Calculated properties

orthorhombic K2LaMoO5 [Pnma] | r²SCAN | ΔH_f: -2.41 eV per atom